Calculated properties

When H2O adsorbed on a full inhibitor layer of butylphosphonic acid (bound by BuPO3H2 → PC4H10O3* + ½ H2; 5.6 per nm²) on clean (100) surface of TiN (in-plane cell area 1.78 nm²) is calculated with transition-state theory on optB88-vdW//r2SCAN+rVV10 (remark: r2SCAN+rVV10 missed its lab check on layers' densities and losses; its electronic state is in doubt), the Arrhenius Ea for molecular desorption at 250 °C is 0.05 eV, the log10 of the first-order rate constant for molecular desorption in s⁻¹ at 150 °C is 12.6, the log10 of the first-order rate constant for molecular desorption in s⁻¹ at 250 °C is 12.7, the log10 of the first-order rate constant for molecular desorption in s⁻¹ at 350 °C is 12.8 and the log10 of the first-order rate constant for molecular desorption in s⁻¹ at 450 °C is 12.8. When the reaction O-[C3H9Si]* + HfCl4 → O-HfCl3* + [C3H9Si]Cl at a full inhibitor layer of (dimethylamino)trimethylsilane (bound by SiMe3(NMe2) + H* → SiC3H9* + C2H7N; 2.5 per nm²) on OH-terminated α-cristobalite SiO2(101) (single silanols, 4.9 OH/nm²) (in-plane cell area 1.63 nm²) is calculated with HSE06-D3(BJ)//r2SCAN+rVV10 (remark: not checked against measurements), the energy of the transition state with respect to the separated reactants is 1.12 eV and the reaction energy from the separated reactants to the separated products is -0.33 eV. When tris(tert-butoxy)(hydroxy)silane adsorbed on a full inhibitor layer of butanethiol (bound by BuSH → C4H9S* + ½ H2; 5.7 per nm²) on clean ruthenium (0001) surface (supercell area 1.57 nm², p_gas = 10 Pa) is calculated with transition-state theory on optB88-vdW//r2SCAN+rVV10 (remark: not checked against measurements; with estimated vibrations), the log10(equilibrium coverage) of the molecularly adsorbed species at 250 °C, as a fraction of sites and with reactions neglected is -7.2. We ran ωB97M-V//r2SCAN+rVV10 on tricarbonyl(2,3-dimethylbutadiene)ruthenium adsorbed on adsorbate-free amorphous HfO2 (in-plane cell area 1.19 nm²) (remark: not checked against measurements; one patch of a glass that a learned potential made) and found that its non-dissociative adsorption energy (negative if bound) is -1.36 eV.